formula, case, method, remark, transition level (1+/1−) below Ec [eV]
one F atom replacing one O atom in a-InGaZnO₄, "fourfold O site in the pristine host, with Ga at 2.02 Å and In at 2.11, 2.16 and 2.29 Å", DD-PBE0, a learned potential made the glass; not checked against measurements; one site in one model, -1.07